- pair of neutral C and Pt atoms in vacuum, most stable electronic state found, E = 0 for the dissociated atoms: scalar-relativistic LDA (remark: not checked against measurements) energy relative to the separated atoms at R = 0.2 Å 7369.2 eV, energy relative to the separated atoms at R = 0.25 Å 4529.1 eV, energy relative to the separated atoms at R = 0.3 Å 2960.6 eV, energy relative to the separated atoms at R = 0.35 Å 1994.4 eV, energy relative to the separated atoms at R = 0.4 Å 1381.4 eV, energy relative to the separated atoms at R = 0.45 Å 984.7 eV
- gas-phase reaction Ir(EtCp)(CO)2 + H2 → IrH(CO)2 + EtCpH: CCSD(T)//PBE0-D3(BJ) (remark: not checked against measurements; the saddle lies below the separated products; oxidative addition wasn't searched) single-step enthalpy of the transition state relative to separated reactants at 298 K 160.9 kJ/mol
- freestanding (101)-oriented tetragonal ZrO₂ (P42/nmc) thin film with a thickness of 8 cation layers, indexed with a = 3.6 Å, b = 3.6 Å, c = 5.2 Å, 4 × (O → 2 F) per 45 Å² surface cell on each side: r2SCAN+rVV10 (remark: not checked against measurements; it may have no barrier to the lower form; only metastable) effective coordination number (ECoN) of cation layer 1 from the higher-vacuum-level surface 6.7, effective coordination number (ECoN) of cation layer 2 from the higher-vacuum-level surface 6.4, effective coordination number (ECoN) of cation layer 3 from the higher-vacuum-level surface 6.5, effective coordination number (ECoN) of cation layer 4 from the higher-vacuum-level surface 6.6, effective coordination number (ECoN) of cation layer 5 from the higher-vacuum-level surface 6.6, effective coordination number (ECoN) of cation layer 6 from the higher-vacuum-level surface 6.4
- Y,W-codoped polar orthorhombic ZrO₂ (Pca2₁) with 12.5% Y and 6.25% W on the cation sites, 0 GPa, Zr₂₆Y₄W₂O₆₄ quasirandom supercell, single configuration: r²SCAN mean static relative permittivity at constant strain 27.3, static relative permittivity ε_r along the long axis a at constant strain 21.9, strain-clamped static dielectric constant ε_bb 30.5, static dielectric constant along the polar c axis at fixed strain 29.4